| Crystal | Space group | observed | Method | Result |
|---|---|---|---|---|
| Rh1 Sr2 Zn2 | C2/m | - | DFT (r2SCAN) | occupation n_4d per Rh atom 9.0; occupied Rh 4d band center relative to the Fermi level -1.89 eV; occupation n_3d per Zn atom 10; occupied Zn 3d band center relative to the Fermi level -7.23 eV |
| Am4 Cu1 Pd3 | Pmm2 | - | DFT (r2SCAN) | Vzz at the Cu nucleus 3.67 ×10²¹ V/m²; electric field gradient asymmetry η at the copper nucleus 0.51; magnitude of CQ(Cu) 19.5 MHz; highest-frequency Cu NQR line 10.2 MHz |
| La1 S6 Y3 | P21/m | - | r2SCAN shifted to the HSE06 gap | n(0) 2.47; ε∞ 6.09; refractive index at a wavelength of 589 nm 2.63; Δn (long-wavelength limit) 0.023; Δn at 589 nm 0.029; threshold energy for direct absorption of 1 per micrometer 2.62 eV |
| Cs2MgVF6 | Fm-3m | - | hybrid DFT (HSE06) | calculated band gap 4.9 eV |
| La2 Ru1 Sn2 | C2/m | - | DFT (r2SCAN) | net magnetization 0.0 μB/atom |
| NaBeSb | P63/mmc | density 3.71 g/cm³ (Ni2In type, directly measured density) | DFT (r2SCAN) | E_hull 3 meV atom⁻¹; atomisation energy per atom 2.78 eV atom⁻¹; calculated density 3.68 g/cc; spin-orbit-corrected formation energy per atom -0.301 eV atom⁻¹ |
| Ru2 Y3 Zn9 | Immm | - | DFT (r2SCAN) | real dielectric function ε1(633 nm) -10; imaginary part of the dielectric function at 633 nm 18 |
| Ge1 Na3 S3 | P21/c | - | DFT (r2SCAN) | E_hull 0.0 meV atom⁻¹; atomisation energy per atom 3.39 eV atom⁻¹; calculated density 2.50 g/cc |
| Al1 Cr3 V4 | P4/mmm | - | DFT (r2SCAN) | magnetic ordering (Curie) temperature 933 K; mean-field estimate of the ordering temperature 1360 K; asymptotic Curie temperature -2980 K; spin wave (SW) bandwidth WSW 690 meV |
| Pd1 Rh3 | P4/mmm | - | DFT (r2SCAN) | imaginary part of the interband dielectric function at 0.5 eV 254; imaginary part of the interband dielectric function at 0.75 eV 122; imaginary part of the interband dielectric function at 1 eV 67; imaginary part of the interband dielectric function at 1.25 eV 47; imaginary part of the interband dielectric function at 1.5 eV 41; imaginary part of the interband dielectric function at 2 eV 26 |
| Ga1 Sn3 Sr2 | Cm | - | DFT (r2SCAN) | R(450 nm) 55 %; R(550 nm) 52 %; R(633 nm) 54 %; R(650 nm) 54 % |
| B12 Ca1 La1 | P4/mmm | - | DFT (r2SCAN) | R(450 nm) 29 %; R(550 nm) 27 %; R(633 nm) 18 %; R(650 nm) 16 % |
| Fe2 Pt1 Zr5 | I4/mcm | - | DFT (r2SCAN) | average partial charge on zirconium by Bader partitioning 1.16 e; average partial charge on iron by Bader partitioning -1.60 e; average partial charge on platinum by Bader partitioning -2.60 e |
| Cu2O3 | Cmmm | - | DFT (r2SCAN) | imaginary part of the interband dielectric function at 3 eV 8.0; imaginary part of the interband dielectric function at 5 eV 2.2 |
| Cl1 Cs1 F3 Sb1 | I-42m | - | DFT (r2SCAN) | average partial charge on cesium by Bader partitioning 0.92 e; average partial charge on antimony by Bader partitioning 2.13 e; average partial charge on chlorine by Bader partitioning -0.74 e; average partial charge on fluorine by Bader partitioning -0.77 e |
| As3 La8 P1 S4 | R-3m | - | r2SCAN+rVV10 | La 5d partial density of states at the Fermi level per eV per La atom 0.56; La 4f partial density of states at the Fermi level per eV per La atom 0.10; As 4s partial density of states at the Fermi level per eV per As atom 0.001; As 4p partial density of states at the Fermi level per eV per As atom 0.080; P 3p partial density of states at the Fermi level per eV per P atom 0.068; S 3p partial density of states at the Fermi level per eV per S atom 0.052 |
| Cs5HgBi2 | C2/c | - | r2SCAN+rVV10 | heat of formation -0.5 eV atom⁻¹ |
| Co2 Mn1 Pt8 | C2/m | - | DFT (r2SCAN) | elastic constant C44 125 GPa; elastic constant C55 62.8 GPa; elastic constant C66 112 GPa; elastic constant C15 -9.7 GPa; elastic constant C25 -2.5 GPa; elastic constant C35 16.2 GPa |
| Al1 Sc2 | I4/mmm | - | DFT (r2SCAN) | g(EF) 0.94 per eV per atom |
| Cl14 Cs1 Pu1 | C2 | - | r2SCAN+rVV10 | Vzz at the Cs nucleus -7.96 ×10²¹ V/m²; electric field gradient asymmetry η at the cesium nucleus 0.74; magnitude of CQ(Cs) 0.660 MHz; highest-frequency Cs NQR line 0.133 MHz |
| Mn4 Nb5 P4 | I4/m | - | DFT (r2SCAN) | heat of formation -0.8 eV atom⁻¹ |
| La1 Pt4 Zn1 | P-6m2 | - | DFT (r2SCAN) | imaginary part of the interband dielectric function at 0.5 eV 45; imaginary part of the interband dielectric function at 0.75 eV 49; imaginary part of the interband dielectric function at 1 eV 40; imaginary part of the interband dielectric function at 1.25 eV 41; imaginary part of the interband dielectric function at 1.5 eV 27; imaginary part of the interband dielectric function at 2 eV 20 |
| Ag2 Cu1 O12 P4 | C2/c | - | r2SCAN+U | occupation n_2p per O atom 4.9; occupied O 2p band centre relative to the VBM -4.49 eV |
| LiCoN | Pnma | - | DFT (r2SCAN) | occupation n_3d per Co atom 7.5; occupied Co 3d band centre relative to the VBM -2.64 eV; occupation n_2p per N atom 4.4; occupied N 2p band centre relative to the VBM -4.88 eV |